DFT results

With PET-MAD-S 1.6 (machine-learned potential), we obtain for the (110) surface of rock-salt BaTe [Fm-3m] (7.5 Å film) a surface energy of 0.62 J/m². With PBE, we obtain for the (110) surface of L10 AuCu [P4/mmm] (8.1 Å film) a surface energy of 1.11 J/m². Calculations on the trigonal Ga₃AsSb₂(11-20) surface [P3m1] (thickness t = 8.5 Å) with PET-MAD-S 1.6 (machine-learned potential) yield a surface energy of 0.55 J/m². With PET-OMat-S (machine-learned potential), we obtain for the (10-11) surface of B6P [R-3m] (9.5 Å film) a surface energy of 3.16 J/m². With PBE, we obtain for the rhombohedral CuCrAsBr(11-20) surface [R3m] (thickness t = 3.7 Å) a surface energy of 0.07 J/m². Calculations on the β-germanium monotelluride(100) surface (thickness t = 12.0 Å) with MACE-MPA-0 (machine-learned potential) (remark: doubtful: the cells may differ in a second way, such as a distortion that only some of them made, so their differences needn't come from the stated change) yield a surface energy of 0.09 J/m². With PBE+D3(BJ), we obtain for the trigonal InGaAlSb₃(11-20) surface [P3m1] (thickness t = 6.6 Å) a surface energy of 0.63 J/m². Calculations on the monoclinic silver(I) carbonate(001) surface (thickness t = 9.8 Å) with PBE (remark: doubtful: it includes the strain energy of another functional's geometry) yield a surface energy of 0.30 J/m². Calculations on the rhombohedral BeGeAs₂(11-20) surface [R3m] (thickness t = 9.7 Å) with PBEsol (remark: doubtful: it includes the strain energy of another functional's geometry) yield a surface energy of 0.91 J/m². With PBE, we obtain for the tetragonal Nb₂SiC(110) surface [P4/mmm] (thickness t = 9.7 Å) a surface energy of 0.27 J/m². With r2SCAN, we obtain for the rhombohedral TaNb₂N₃(10-10) surface [R32] (thickness t = 4.4 Å) a surface energy of 3.31 J/m². With PET-MAD-S 1.6 (machine-learned potential), we obtain for the rhombohedral In₅PAs₄(11-20) surface [R3m] (thickness t = 6.4 Å) a surface energy of 0.65 J/m². With PBEsol, we obtain for the orthorhombic PdNi₃(110) surface [Pmmm] (thickness t = 8.3 Å) a surface energy of 1.98 J/m². Calculations on the (100) surface of In2GaAs3 [I-4m2] (4.2 Å film) with PBEsol yield a surface energy of 0.49 J/m². With PBE, we obtain for the rhombohedral AuInTe₂(11-20) surface [R3m] (thickness t = 4.5 Å) (remark: doubtful: it includes the strain energy of another functional's geometry) a surface energy of 0.09 J/m². Calculations on the rhombohedral Hf₂CH(11-20) surface [R-3m] (thickness t = 6.5 Å) with PBEsol yield a surface energy of 2.97 J/m². With optB88-vdW, we obtain for the orthorhombic AuCuSn₂(010) surface [Pnnm] (thickness t = 14.6 Å) (remark: doubtful: it includes the strain energy of another functional's geometry) a surface energy of 0.76 J/m². With LDA, we obtain for the fcc cobalt(111) surface (thickness t = 16.0 Å) (remark: doubtful: it includes the strain energy of another functional's geometry) a surface energy of 2.64 J/m². Experiment gives Co (Fm-3m) a mean surface energy of 2.282 J/m² (high temperature, near melting point). With PBEsol, we obtain for the (11-20) surface of Ga2AlSb3 [P3m1] (4.4 Å film) (remark: doubtful: it includes the strain energy of another functional's geometry) a surface energy of 0.51 J/m². Calculations on the trigonal PbCa₂F₆(10-10) surface [P-3m1] (thickness t = 10.3 Å) with PBEsol yield a surface energy of 0.58 J/m². With PET-MAD-S 1.6 (machine-learned potential), we obtain for the zinc-blende aluminum arsenide(110) surface [F-43m] (thickness t = 16.2 Å) a surface energy of 0.83 J/m². Calculations on the orthorhombic Ga₃PAs₂(100) surface [Imm2] (thickness t = 5.9 Å) with PBE (remark: doubtful: it includes the strain energy of another functional's geometry) yield a surface energy of 0.65 J/m². Calculations on the orthorhombic HfZrAs₄(100) surface [Pmn2₁] (thickness t = 7.3 Å) with LDA (remark: doubtful: it includes the strain energy of another functional's geometry) yield a surface energy of 1.55 J/m². Calculations on a (100)-oriented surface of monoclinic ZrTiO₄ (zirconium titanate) [C2] (thickness t = 4.9 Å) with rigid-ion Morse (force field) (remark: doubtful) yield a surface energy of 1.76 J/m².